Computed values

When the reaction N-H* + Hf(NO3)4 → N-Hf(NO3)3* + HNO3 on β-Si3N4(0001) with 6.0 OH/nm² and 6.0 NH/nm² (1.50 nm² cell, gas at 10 Pa) is calculated with transition-state theory on HSE06-D3(BJ)//r2SCAN+rVV10 (remark: r2SCAN+rVV10 missed its lab check on sticking probabilities; includes a surface proton's move; other bonds change too; the slab has a lower form; with estimated vibrations), the base-10 logarithm of the unimolecular rate constant from the adsorbed state in s⁻¹ at 250 °C is -10.5. We ran transition-state theory on rev-vdW-DF2//r2SCAN+rVV10 on the reaction RuCp2 → C10H9Ru* + H* (by C-H scission, with the H going to the surface's N; RuCp2 = bis(cyclopentadienyl)ruthenium) at a full inhibitor layer of acetic acid (bound by AcOH → C2H3O2* + ½ H2; 5.6 per nm²), less one molecule per cell, on bare TiN(100) surface (1.78 nm² cell, gas at 10 Pa) (remark: not checked against measurements; with estimated vibrations) and found that its base-10 logarithm of the unimolecular rate constant from the adsorbed state in s⁻¹ at 250 °C is -3.9.